[rev-vdW-DF2] BH₂ adsorbed on the Cu (111) facet (remark: this method missed its lab check): formation energy (against BH3(g) and H2(g)) = -0.76 eV
[optB88-vdW//rev-vdW-DF2] atomic hydrogen adsorbed on the Rh(111) surface at a cyclopentadienyl precoverage of 1.9 nm⁻², 1.57 nm² cell (remark: the same calculation in rev-vdW-DF2 missed its lab check on clean surfaces): formation energy (against H2(g)) = -0.43 eV
[r2SCAN+rVV10//rev-vdW-DF2] W(CH₃)₂(CH) adsorbed on the W (110) facet (remark: the same calculation in rev-vdW-DF2 missed its lab check): formation energy (against W(s), CH4(g) and H2(g)) = 1.11 eV
[optB88-vdW//rev-vdW-DF2] CN* on Ni/Si-terminated NiSi(111) (remark: the same calculation in rev-vdW-DF2 missed its lab check): formation energy (against CH4(g), NH3(g) and H2(g)) = 2.09 eV
[r2SCAN+rVV10//rev-vdW-DF2] SiN(CH₃)₂ adsorbed on the Mo (110) facet (remark: the same calculation in rev-vdW-DF2 missed its lab check): formation energy (against CH4(g), NH3(g), SiH4(g) and H2(g)) = -0.18 eV
[optB88-vdW//rev-vdW-DF2] SiClI on Si-terminated MnP-type RhSi(011), axes b < a < c (remark: the same calculation in rev-vdW-DF2 missed its lab check): formation energy (against HCl(g), SiH4(g), HI(g) and H2(g)) = -3.04 eV
[RPBE//rev-vdW-DF2] CCHCCH₂O adsorbed on the Ru (101̄1) facet (remark: the same calculation in rev-vdW-DF2 missed its lab check): formation energy (against CH4(g), H2O(g) and H2(g)) = 5.18 eV
[rev-vdW-DF2] AlClI adsorbate on Al₃Ta(110), Al-terminated (remark: this method missed its lab check): formation energy (against Al(s), HCl(g), HI(g) and H2(g)) = -3.28 eV